We ran PET-OMat-S (machine-learned potential) on V4ZnAlN2 (space group P-6m2) and found that its lowest zone-center optical phonon frequency (negative if imaginary) is 88.85 cm⁻¹.